Calculated properties

With SevenNet-l3i5 (machine-learned potential), we obtain for Co2AgAl (P3m1) (+2% uniaxial strain along [1-100], other dimensions held) (remark: without LO-TO splitting) a highest Γ-point phonon frequency of 296 cm-1.
With r2SCAN+D3(BJ)-ATM, we obtain for In4O4I3Br (Cm) a formation energy from the elements of -1.40 eV atom⁻¹.